| Compound | Space group | System | Functional | Remark | Configurational energy relative to the ordered Cm structure containing 71% unlike pairs [meV atom⁻¹] |
|---|---|---|---|---|---|
| InGaAlN3 (indium gallium aluminum nitride) | Cm | Cm-type order, 57% pairs of dissimilar atoms | PBE | doubtful: it includes the strain energy of another functional's geometry | 2.621 |